## H-capped Si(111) (one H per first-layer Si) functionalized with 7.8 I per nm² by displacement of H, recoil ejection of I from the surface, T = 0 K, cell area A = 1.15 nm², outward recoil ⊥ surface, outermost I bound to 1 surface Si
r2SCAN+rVV10 on r2SCAN geometries results
remark: the same calculation in r2SCAN missed its lab check on differences between elements' cohesive energies
vertical dissociation energy for removing a neutral iodine atom at fixed geometry: 2.63 eV

## 4H-SiC, complex of a C interstitial and a Sc-for-Si substitution (C_i–Sc_Si), at the k site of Si, total magnetic moment 0 μ_B for q = +3 and 1 μ_B for q = +2
DD-r2SCAN results
remark: the same atoms are lower as another defect; one charge is never the lowest (negative U); an unsure charge correction
total mass-weighted distortion ΔQ (+3/+2): 0.90 amu^½ Å
max. atomic displacement, +3/+2: 0.09 angstrom

## SiC (polytype 3C, space group F-43m, dopant In, C-site dopant occupancy 6.25%, concentration 3.0×10²¹ cm⁻³), periodically doped with neutral impurities, r2SCAN cell parameters from before doping, excluding SOC
TASK on r2SCAN geometries results
remark: not checked against measurements; the valence band edge is ill-defined
calculated minority-channel In p gap-level centroid, E − E_VBM: 1.59 eV
calculated minimum energy of the minority-spin In p impurity band in the band gap, measured from the valence-band edge: 1.08 eV
calculated top of the spin-minority In p states within the gap relative to the valence band maximum: 2.07 eV
occupation of the in-gap In p level in the minority-spin channel: 75 %
share on In of the minority-spin In p level in the gap: 32 %

## ZrSiO4 (I41/amd, tetragonal), B-for-Si substitution (BSi), at chemical potentials of 0 eV (B) and 0 eV (Si) with respect to the elemental reference phases
r2SCAN with HSE06 band edges results
remark: not checked against measurements
formation energy in the +1 charge state with the Fermi level at the valence band maximum: 3.66 eV
formation energy in the -1 charge state with the Fermi level at the valence band maximum: 5.61 eV
E_form (EF at midgap): 2.38 eV

## polar orthorhombic (Pca21) HfO2 with Y on 12.5% of the cation sites and compensating vacancies on 3.12% of the O sites, (111) film at -2% biaxial strain, one quasi-random Hf28Y4O62 cell, lowest unconstrained path found for polarization reversal in 32 formula units
r2SCAN+rVV10 results
remark: not checked against measurements
switching barrier Eb: 54.7 meV per formula unit

## V on Ti's site in amorphous Ti47N33O20, mean over sites
PBEsol on r2SCAN geometries results
remark: not checked against measurements; a learned potential made the glass; sites were chosen for an easy hop of the host's atom
binding energy with an adjacent titanium vacancy, positive when binding is favorable: -0.14 eV
Em into a neighbouring V_Ti: 1.18 eV
activation energy of the vacancy hop relative to that of Ti itself (difference in barriers minus vacancy binding): 0.28 eV

## amorphous In-Ga-Zn-O (In:Ga:Zn = 3:2:1), In atom (bonded to 6 O; 2.74 Å from the defect) at an O vacancy holding two H (charge +2; as one H on metal and a hydroxyl; the missing O was bonded to 1 In, 1 Ga and 1 Zn; nearest metals Zn at 1.9 Å, Ga at 1.9 Å, In at 2.3 Å, Ga at 3.3 Å and In at 3.7 Å)
HSE06 on r2SCAN geometries results
remark: such values missed their lab check, which had only other elements; a learned potential made the glass
C_Q(¹¹⁵In): -308 MHz

## amorphous In-Ga-Zn-O (In:Ga:Zn = 4:2:3), In atom (bonded to 5 O; to 6 O without the defect; 2.18 Å from the defect) at an O vacancy with one H 3.5 Å away (charge -1; as H on metal; the missing O was bonded to 3 In and 1 Zn; the metals nearest to the vacant site are In at 1.9 Å, In at 2.2 Å, In at 2.2 Å, In at 2.4 Å and Zn at 2.9 Å)
DFT (r2SCAN) results
remark: not checked against measurements; a learned potential made the glass; it may ionize in a larger cell; metals trap two of the electrons, and in HSE06 such forms are almost never as stable as charge +1; without the cell's charged background, about 0.2 eV higher per unit of positive charge; with the core hole its sign may differ
initial-state In 1s core-level binding energy shift relative to the In average in the defect-free film: -0.24 eV
initial-state ΔBE(In 1s) vs. the same atom without the defect: 0.31 eV

## amorphous In-Zn oxide (In:Zn = 5:1), O atom (bonded to 4 In; 2.78 Å from the defect) at an O vacancy (charge +2; the missing O was bonded to 4 In; nearest metals In at 2.1 Å, In at 2.4 Å, In at 2.6 Å, In at 3.1 Å and In at 3.1 Å)
DFT (r2SCAN) results
remark: not checked against measurements; a learned potential made the glass; without the cell's charged background, about 0.2 eV higher per unit of positive charge; with the core hole its sign may differ
initial-state O 1s core-level binding energy shift relative to the O average in the defect-free film: 0.45 eV
initial-state ΔBE(O 1s) vs. the same atom without the defect: 0.49 eV

## SiHCl3* → SiHCl2* + Cl* on Br-precovered, Si-terminated NbSi2(10-12) (6.5 Br/nm²), surface cell area 1.53 nm²
r2SCAN+rVV10//rev-vdW-DF2 results
remark: the same calculation in rev-vdW-DF2 missed its lab check on clean surfaces' barriers; the surface itself rearranges; the layer rearranges into a higher form than its reference, and a lower one may exist
reaction barrier measured from the adsorbed reactant: 3.01 eV
reverse Ea relative to isolated adsorbed products: 2.13 eV
ETS relative to the gas-phase reactant: 2.64 eV

## dimerized Ge(100)-(2×1) slab with one Ge–OH and one Ge–H bond per dimer (all Ge–OH on the same side of the row), band of the rock of CH3 bonded to Si (mixed with the antisymmetric Si-C stretch of CH3 bonded to Si; the 3rd highest in wavenumber of 3 such; 2 modes per cell) at the reacting site after the step O-H* + SiMe3(NMe2) → O-SiMe3* + HNMe2, cell area 1.3 nm²
DFT (PBEsol) results
remark: the product may have lower forms
intensity-weighted centroid of the harmonic frequencies: 657 cm-1

## galena (PbS), Hf-for-Pb substitution (HfPb), using elemental reference phases for the atomic chemical potentials
rev-vdW-DF2 with HSE06 band edges results
remark: not checked against measurements
E_form (EF at midgap): -2.66 eV
stable charge state q at midgap EF: 2 e